Computed values

- Si(001)-(2×1):Cl surface, band of the antisymmetric Ge-H stretch of GeH3 bonded to Ge (2 modes per cell) at the reacting site after the step GeH4(g) + Cl* → GeH3* + HCl(g) (at a surface Ge atom next to Si), 2.4 nm² supercell: GGA-PBEsol (remark: not checked against measurements; the product may have lower forms; rough, from few k-points) integrated IR absorption intensity per cell, summed over both in-plane polarisations 160 km/mol